Crystal & Symmetry & Case & Functional & Cohesion energy [eV/atom] & measured \\
\hline
PbCuAsS3 & Pmn21 & - & r²SCAN & 3.48 & - \\
C15 Cu2Mg & - & - & r²SCAN & 3.30 & - \\
rock-salt VN & Fm-3m & - & r2SCAN+rVV10 & 6.16 & cohesive energy = 6.25 eV per atom (rock-salt) \\
zinc-blende BeSe & - & - & r²SCAN & 4.10 & cohesive energy = 725 kJ/mol, or 3.76 eV per atom (heats of formation) \\
antifluorite Na2Te & - & using the r2SCAN-rVV10 relaxed structure & RPA & 2.57 & cohesive energy = 2.52 eV per atom (heats of formation) \\
MnPSe3 & No. 148 & - & r²SCAN & 3.35 & - \\
LaAu2Ge2 & I4/mmm & - & r²SCAN & 4.35 & - \\
CuY & No. 221 & - & r²SCAN & 4.23 & - \\